First-principles data

| Compound | System | Functional | Remark | Barrier height from the separately adsorbed reactants [eV] |
|---|---|---|---|---|
| reaction Mo(acac)* + H* → Mo* + Hacac* on Mo(110) | Hacac: acetylacetone (enol), acac: acetylacetonate | RPBE//rev-vdW-DF2 | the barrier may be far too high, as the path may not begin at the reactant's lowest pose; only an estimate, as no saddle converged | 1.59 |
| reaction Ru(C6H6)(tmm)* + O* → Ru(C6H6)* + CH2C(CH2)CH2O* on Ru(0001) | tmm: trimethylenemethane | rev-vdW-DF2 | this method missed its lab check; only an estimate, as no saddle converged | 0.71 |